Simulation summary

Crystal & Symmetry & System & Theory & Remark & Result \\
\hline
amorphous 4:1:1 indium-gallium-zinc oxide & - & In atom (bonded to 5 O; 3.99 Å from the defect) at an O vacancy holding one H (charge -1; as H on metal; the missing O was bonded to 2 In, 1 Ga and 1 Zn; nearest metals Zn at 1.8 Å, In at 1.8 Å, Zn at 2.5 Å, In at 2.7 Å and In at 3.5 Å) & r²SCAN & not checked against measurements; a learned potential made the glass; it may ionize in a larger cell; metals trap two of the electrons, and in HSE06 such forms are almost never as stable as charge +1; without the cell's charged background, about 0.2 eV higher per unit of positive charge; with the core hole its sign may differ & initial-state In 1s core-level shift (CLS) from the mean In binding energy in the defect-free film 0.28 eV; ΔEB(In 1s, initial state) with respect to the same site in the defect-free cell 0.24 eV \\
monoclinic gallium oxide & - & W_{Ga} center, on the 4i site with 6 O neighbours at a mean 2.00 Å & DD-RSH-CAM & - & most positive thermodynamically stable charge state 3 e; lowest thermodynamically stable charge state 0.00 e \\
CH3CHI/Rh(111) adsorption system & - & - & RPBE//rev-vdW-DF2 & the same calculation in rev-vdW-DF2 missed its lab check; some starts fell apart, so it may be short-lived & ΔEf (vs. CH4(g), HI(g), H2(g)) 3.27 eV \\
dissociation of adsorbed Si3H8 into adsorbed SiH3SiH2SiH2 and an adsorbed H atom on Si-terminated IrSi(011) (axes b < a < c) & - & - & RPBE//rev-vdW-DF2 & it probably has a faster way to split; no saddle was found on the path; the top lies below the separated reactants or products & barrier along the proposed path, relative to the gas-phase reactant 0.40 eV \\
CH3CH2C(O)CHCCHCHCH* + O* -> CH3CHC(O)CHCCHCHCH* + OH* on Ru (0001) & - & - & RPBE//rev-vdW-DF2 & not checked against measurements & reaction energy at infinite separation of the adsorbed species 0.36 eV \\
TiN(100) (clean surface) & - & reaction [C5H9O2]* + MoCl5 → Cl* + [C5H9O2]MoCl4* at a full inhibitor layer of pivalic acid (bound by tBuCOOH → C5H9O2* + ½ H2; 3.9 per nm²), 1.78 nm² cell & r²SCAN+rVV10 & not checked against measurements; from a constrained structure, not a true saddle; the adsorbed precursor is ionized, so this holds only at about one per cell; the reference layer relaxed to a lower form & activation energy Ea referenced to the adsorbed state 3.58 eV \\
Zr-doped wurtzite Al0.75Sc0.25N with Zr on 6.25% of cation sites and charge-compensating vacancies on 2.08% of cation sites & - & stress-free, one quasi-random Al32Sc12Zr3N48 cell & GGA-PBEsol & the same calculation in r2SCAN+rVV10 missed its lab check & thickness-extensional coupling factor squared, k_t² 23.3 % \\
m-hafnium oxide & - & Rh_{Hf} center, net spin 2 μB at charge +1 and 1 μB at charge 0 & DD-r²SCAN & the spin is unsure & (+/0) CTL above the VBM 1.25 eV; (+/0) CTL below the CBM 5.33 eV \\
amorphous gallium-zinc oxide (5:1 Ga:Zn) & - & Ga atom (neighbours O at 1.86, 1.87, 1.88 and 1.90 Å; nearest metal Ga at 2.90 Å; 2.06 Å from the defect) at an O vacancy (charge +1; the missing O was bonded to 3 Ga; nearest metals Ga at 1.9 Å, Ga at 2.1 Å, Ga at 2.2 Å, Zn at 2.9 Å and Ga at 3.0 Å) & HSE06 on r²SCAN geometries & a learned potential made the glass; it may ionize in a larger cell; this form is never the stable one in HSE06 & s-projected atomic spin population (PAW sphere) 0.012 electrons; on-site p spin magnetisation within the PAW radius 0.010 electrons; d-projected spin population within the atomic PAW sphere 0.005 electrons \\
amorphous In-Ga-Zn oxide (In:Ga:Zn = 2:1:2) & - & O atom (bonded to 1 Ga and 3 Zn; 2.95 Å from the defect) at an O vacancy holding one H (charge +1; as H on metal; the missing O was bonded to 1 In, 1 Ga and 2 Zn; nearest metals Zn at 2.0 Å, Zn at 2.0 Å, Ga at 2.2 Å, In at 2.9 Å and Zn at 3.1 Å) & HSE06 on r²SCAN geometries & such values missed their lab check; a learned potential made the glass; includes a lasting rearrangement of the glass & ¹⁷O quadrupole coupling constant (C_Q) -2.52 MHz \\
amorphous AlN & - & reaction Al-N + NH3 → Al-NH2 + H-N of one molecule with one Al-N bond, at one 1.86 Å bond picked for a low transition state, with the attacked Al bonded to 4 N, and the leaving N to 4 Al at angles of 86°, 107° and 162° to the bond & PBE0-D3(BJ) on r²SCAN+rVV10 geometries & barely checked against measurements; a learned potential made the glass; other bonds change too; probably about 0.2 eV too low, to judge by coupled cluster on molecules; the search is unsure in glasses with a metal; includes the molecule's move from another atom, where it may react more easily; next to no barrier is left with zero-point energy; the attacked bond doesn't fully break & transition-state energy above the molecule's lowest state beside the bond 0.14 eV \\
amorphous gallium-zinc oxide (2:1 Ga:Zn) & - & Ga atom (with a share of the trapped electrons; neighbours O at 1.89, 1.98 and 2.07 Å; nearest metal Ga at 2.64 Å; 1.42 Å from the defect) at an O vacancy (charge 0; the missing O was bonded to 3 Ga; nearest metals Ga at 1.4 Å, Ga at 1.6 Å, Ga at 2.3 Å, Zn at 3.2 Å and Ga at 3.3 Å) & r²SCAN & such values missed their lab check; a learned potential made the glass; the sign means little, as η is near 1 & ⁷¹Ga quadrupolar coupling constant C_Q 29.8 MHz; EFG tensor asymmetry 0.98 \\
gaseous ReMe4 & - & name: tetramethylrhenium & r²SCAN-D4//ωB97X-D3(BJ) & not checked against measurements & adiabatic IE 5.87 eV; EA (vertical) 0.33 eV; adiabatic electron affinity (EA_a) 0.58 eV; anion VDE 0.73 eV \\
low-density non-crystalline InGaZnO4 (mass density 5.24 g/cm³) & - & In atom (bonded to 5 O; to 6 O without the defect; 3.66 Å from the defect) at interstitial H (charge -1; as a hydroxyl; nearest metals Zn at 2.5 Å, In at 2.5 Å, In at 2.6 Å, Zn at 2.6 Å and In at 3.6 Å) & HSE06 on r²SCAN geometries & such values missed their lab check, which had only other elements; a learned potential made the glass; metals trap two of the electrons, and in HSE06 such forms are almost never as stable as charge +1; includes a lasting rearrangement of the glass & nuclear quadrupole interaction constant C_Q(¹¹⁵In) 228 MHz \\
free-standing (101) slab of tetragonal (P42/nmc) Hf0.5Zr0.5O2 with 5 cation layers & - & indexed on a 3.6 × 3.6 × 5.2 Å cell, Hf and Zr in alternate planes, with 5 H2O taken up on each face per 45 Å² cell & PBEsol on r²SCAN+rVV10 geometries & the same calculation in r2SCAN+rVV10 missed its lab check & specific surface energy (mean of both faces, relative to the crystal and free H2O at 0 K) -0.61 J/m^2; E_ads per H2O on the clean slab (negative if exothermic) -1.030 eV \\
gaseous IrCp(PMe3) & - & name: (cyclopentadienyl)(trimethylphosphine)iridium & PBE0-D3(BJ)//ωB97X-D3(BJ) & not checked against measurements & vertical ionisation energy (VIE) 5.96 eV; adiabatic IE 5.72 eV; EA (vertical) 0.33 eV; adiabatic electron affinity (EA_a) 0.65 eV; anion VDE 0.86 eV \\
gas-phase dedimerization of (GaH3)2 to 2 GaH3 & - & - & r²SCAN-D4//ωB97X-D3(BJ) & not checked against measurements & bond dissociation energy at 0 K 1.19 eV \\
hexagonal germanium dioxide & - & Fe_{Ge} center & r²SCAN & - & iron Bader net charge at a total defect charge of +2 1.96 e; iron Bader net charge at a total defect charge of +1 1.95 e; iron Bader net charge at a total defect charge of 0 1.91 e; iron Bader net charge at a total defect charge of -1 1.84 e \\
α-alumina & R-3c & Be_{Al} center & DD-RSH-CAM & this method missed its lab check on levels & emission FWHM at 300 K for electron capture in charge state 0 0.89 eV \\
anatase TiO2 supercell of 8 formula units with 1 La and 1 Ta substituting for Ti & - & lowest arrangement found, stress-free, space group P1, the ideal anatase cell's axes a ≤ b & GGA-PBEsol & the same calculation in PBEsol on the r2SCAN+rVV10 structure missed its lab check & electronic dielectric constant along a 6.03; relative permittivity at optical frequencies for E ∥ b 5.87; high-frequency dielectric constant along c 5.46 \\
Σ5 (001) twist grain boundary in fcc Au & - & - & r²SCAN & this method missed its lab check & grain boundary formation energy 0.309 J/m^2; excess volume per unit interface area 0.32 Å \\
silicon nitride & P63/m & β-Si3N4-type structure, in compression along [2-1-10], other stresses relaxed & r²SCAN & the structure may change to another form before the highest stress & ΔV/V0 at a compressive strain of 18.5% -9.1 %; ΔV/V0 at a compressive strain of 19% -9.5 %; ΔV/V0 at a compressive strain of 20% -10.2 %; ΔV/V0 at a compressive strain of 22% -11.6 %; ΔV/V0 at a compressive strain of 24% -13.1 %; ΔV/V0 at a compressive strain of 25% -13.8 % \\
isolated neutral Ti–Rh atom pair & - & lowest electronic state found, relative to the separate atoms & scalar-relativistic MP2 & not checked against measurements; less sure, as one determinant describes the pair poorly & interaction energy ΔE_int at 1.8 Å -4.644 eV \\
HexSH adsorbed on amorphous SiO2 with 2.1 OSiMe3 and 2.1 OH per nm² & - & coverage 0.69 per nm², intact & r²SCAN+rVV10 & one small patch, and a learned potential made the glass; the surface is metastable, as it has a lower form & net atoms-in-molecules (Bader) charge on the adsorbate 0.03 e; VL shift upon adsorption -0.14 eV \\